{"formula": "short-circuited Al(001)/BaTiO3(001)/Al(001) capacitor with a tetragonal P4mm film", "case": "17 cation planes thick, ending in BaO, fcc Al strained to fit the film, started as one domain, polarity named as it started, planes counted from the interface that the polarization points away from", "xc": "r2SCAN+rVV10", "remark": "not checked against measurements; the film split into two opposed domains, so its polarization and field are only means; an electrode reconstructed", "out-of-plane polar shift between the cation and anion sublattices at cation layer 13 [angstrom]": -0.09, "out-of-plane polar shift between the cation and anion sublattices at cation layer 14 [angstrom]": -0.15, "out-of-plane polar shift between the cation and anion sublattices at cation layer 15 [angstrom]": -0.16, "out-of-plane polar shift between the cation and anion sublattices at cation layer 16 [angstrom]": -0.20, "out-of-plane polar shift between the cation and anion sublattices at cation layer 17 [angstrom]": -0.53}